Calculations on gaseous 1-C4H8 (name: 1-butene) with G0W0@ωB97X-D3(BJ)//ωB97X-D3(BJ) (remark: not checked against measurements) yield a binding energy of occupied level 10 (counted from the highest, with levels of like energy grouped) of 21.2 eV, a binding energy of occupied level 11 (counted from the highest, with levels of like energy grouped) of 23.5 eV and a binding energy of occupied level 12 (counted from the highest, with levels of like energy grouped) of 25.5 eV.

With G0W0@ωB97X-D3(BJ)//ωB97X-D3(BJ), we obtain for gaseous CClBr2I (name: dibromochloroiodomethane) (remark: not checked against measurements) a binding energy of occupied level 10 (counted from the highest, with levels of like energy grouped) of 22.5 eV, a binding energy of occupied level 11 (counted from the highest, with levels of like energy grouped) of 24.9 eV, a binding energy of occupied level 12 (counted from the highest, with levels of like energy grouped) of 25.4 eV and a binding energy of occupied level 13 (counted from the highest, with levels of like energy grouped) of 28.1 eV.